1. gas-phase dissociation Si(tBu)Cl2 → Si(tBu)Cl + Cl: r²SCAN-D4//ωB97X-D3(BJ) (remark: not checked against measurements) bond dissociation energy at 0 K 3.76 eV
2. the gas-phase dissociation WF2Cl3 → WF2Cl2 + Cl: PBE0-D3(BJ)//ωB97X-D3(BJ) (remark: not checked against measurements) bond dissociation energy at 0 K 3.39 eV
3. the gas-phase dissociation InH(OH) → In(OH) + H: PBE0-D3(BJ)//ωB97X-D3(BJ) (remark: not checked against measurements) bond dissociation energy at 0 K 0.88 eV
4. gas-phase dissociation AlMe(OtBu) → AlMe + OtBu: r²SCAN-D4//ωB97X-D3(BJ) (remark: not checked against measurements) bond dissociation energy at 0 K 3.58 eV